Simulation summary

Sn₂ZrPtS₄Se₄, neutral Sn antisite on the Se site (next to 1 Pt and 2 Sn) in a sheet, supercell size: 36 atoms
functional: PBE
remark: doubtful
E_vac − E_VBM: 5.86 eV

Ga₂AlAs₃ (space group Pm, no. 6)
functional: PET-OMat-S (machine-learned potential)
K_0: 62 GPa